Simulation summary

Q: What does PBEsol give for Cd4ZnSe2Te3 (R3m)?
A: The incompressibility is 47 GPa.